DFT results

the gas-phase dissociative ionization e⁻ + Ti(NH2)2(NMe2) → Ti(NH2)(NMe2) + NH2⁺ + 2 e⁻ was studied in B2GP-PLYP-D3(BJ)//ωB97X-D3(BJ) (remark: not checked against measurements; a structure keeps a stray imaginary mode), where its thermochemical threshold energy at 0 K equals 15.20 eV.

Within HSE06, o-HfO2:Ce (Pca2₁, 6.25% of cations) with the dopants filling successive neighbouring cation planes stacked along [010] (unstrained Hf30Ce2O64 supercell) (remark: not checked against measurements) is found to have a Hill bulk modulus of 217 GPa and a Hill shear modulus of 114 GPa.

Within r2SCAN+rVV10, Cl2 on an initially clean, non-crystalline InGaZnO4 surface (molecular adsorption, coverage 0.86 nm⁻²) (remark: partly dissociated, with a bond stretched by over 18%; one small patch, and a learned potential made the glass; at best metastable, as a reacted form is lower in r2SCAN+rVV10) is found to have a deformation energy of the surface of 0.80 eV, a deformation energy of the adsorbate of 0.82 eV, an interaction energy of the deformed adsorbate and surface of -2.71 eV, a nonlocal dispersion term of the adsorption energy of -0.24 eV, a zero-point energy change on adsorption of 0.03 eV and a highest harmonic wavenumber of the adsorbate of 406 cm-1.

The reaction NH2* + aniline → NHPh* + NH3 (surface group's replacement) on (10-10) face of β-Si3N4 bearing 4.5 NH2 and 4.5 NH per 100 Å² (simulation cell of area 1.32 nm²) was studied in rev-vdW-DF2//r2SCAN+rVV10 (remark: not checked against measurements), where its adsorption energy before reaction (negative if bound) equals -0.82 eV, its reaction energy (from the separated reactants to the separated products) equals -0.03 eV, its reaction energy (from the separated reactants to the separated products, at the best site found) equals -0.33 eV, its reaction energy (from the separated reactants to the adsorbed products, before desorption) equals -0.40 eV and its desorption energy of the gaseous product equals 0.37 eV.

Within RPBE, diffusion of the Ni self-interstitial along the (101) twin boundary in MnP-type NiSi (remark: not checked against measurements; a path might leave an antisite behind) is found to have a migration barrier (along [-101]) of 1.74 eV, a migration barrier in the easiest direction minus the bulk's of -1.68 eV and a migration barrier in the easiest direction minus the bulk's, plus the segregation energy of -3.06 eV.

Within RPBE, the Σ33(714)[11-2] symmetric tilt GB in bcc Nb (remark: the same calculation in r2SCAN missed its lab check) is found to have a grain boundary energy of 1.219 J/m².

H_i defect in amorphous In-Ga-Zn oxide, cation ratio In:Ga:Zn = 1:2:1 was studied in HISS + transition-state theory with r2SCAN prefactors (remark: a learned potential made the glass; the activation energy is too high, to judge by measurements), where its standard deviation over samples of the activation energy of the defect's diffusivity (charge +1, 100 to 400 °C) equals 0.17 eV.

Within r2SCAN+rVV10, Mo(CO)6 adsorbed on a full inhibitor layer of N,N-dimethylaniline (bound by PhNMe2 → C8H10N* + ½ H2; 2.0 per nm²) on bare tungsten(110) (supercell area of 1.48 nm²) is found to have a shortest distance from the molecule's O to the surface's W of 2.24 Å, a height of the precursor's Mo above the undisturbed layer's top heavy atom of 1.9 Å and a net Bader charge of the adsorbed molecule of -0.41 e.

Within rev-vdW-DF2//r2SCAN+rVV10, tricarbonyl(2,3-dimethylbutadiene)ruthenium adsorbed on a full inhibitor layer of pyridine (bound by pyridine → C5H4N* + ½ H2; 4.7 per nm²) on bare copper(111) (supercell area of 1.48 nm²) (remark: not checked against measurements) is found to have a molecular adsorption energy (negative if bound) of -0.44 eV.

Bis(ethylcyclopentadienyl)ruthenium adsorbed on a full inhibitor layer of methanesulfonic acid (bound by MeSO3H + OH* → CH3SO3* + H2O; 3.4 per nm²) on a-SiO2 (4.1 OH/nm²) (supercell area of 1.45 nm²) was studied in r2SCAN+rVV10 (remark: not checked against measurements; one patch of a glass that a learned potential made; the slab has a lower form), where its molecular adsorption energy (negative if bound) equals -0.78 eV.

An O atom (bonded to 1 In and 2 Ga; 3.75 Å from the defect) at interstitial H (charge -1; as a hydroxyl; nearest metals Ga at 2.3 Å, In at 2.5 Å, In at 2.8 Å, In at 3.1 Å and In at 3.4 Å) in amorphous indium gallium oxide with an atomic In:Ga ratio of 1:1 was studied in LAK on r2SCAN geometries (remark: such values missed their lab check; a learned potential made the glass; metals trap two of the electrons, and in HSE06 such forms are almost never as stable as charge +1; includes a lasting rearrangement of the glass), where its quadrupole coupling C_Q of ¹⁷O equals 4.21 MHz.

A Zn atom (bonded to 4 O; 4.00 Å from the defect) at an O vacancy holding one H (charge +1; as H on metal; the missing O was bonded to 1 In, 1 Ga and 2 Zn; nearest metals Zn at 2.0 Å, Zn at 2.0 Å, In at 2.5 Å, Ga at 2.9 Å and Ga at 3.2 Å) in amorphous In-Ga-Zn oxide (In:Ga:Zn = 3:1:2) was studied in r2SCAN (remark: such values missed their lab check; a learned potential made the glass), where its quadrupole coupling C_Q of ⁶⁷Zn equals 29.9 MHz and its field-gradient asymmetry η equals 0.22.

the polar o-phase of HfO2 (space group Pca2_1) doped with Ta at 12.5% of cation sites and charge-balanced by vacancies on 3.12% of cation sites (fully relaxed, single Hf27Ta4O64 SQS) was studied in LDA (remark: not checked against measurements), where its Hill bulk modulus equals 218 GPa and its Hill shear modulus equals 113 GPa.

An Y atom occupying a Ti lattice site in rutile TiO2 was studied in HSE06 (remark: the host's gap is unsure; not checked against measurements), where its transition level above valence band (+1/-1) equals 0.66 eV and its transition level below conduction band (+1/-1) equals 2.75 eV.

Within rev-vdW-DF2, atomic H adsorbed on Al-terminated RuAl(100) precovered with 1.9 tmm per nm² (1.07 nm² cell, tmm: trimethylenemethane) is found to have a shortest bond from adsorbate H to surface Al of 1.62 Å.

The reaction Al(CH3)3(g) + H* → Al(CH3)2* + CH4(g) (exchange with a surface group; the two bonds swap partners) at a surface Si atom at a step's edge on step-and-terrace 4H-SiC(000-1) surface, H-covered, with a step height of one bilayer (surface supercell of 2.62 nm²) was studied in r2SCAN+rVV10 (remark: not checked against measurements), where its activation barrier (from the adsorbed state) equals 1.80 eV, its transition-state energy (relative to the separated reactants) equals 1.08 eV, its reverse barrier (from the adsorbed products) equals 1.38 eV and its overall barrier (largest rise from any state to a later one, desorption included) equals 1.80 eV.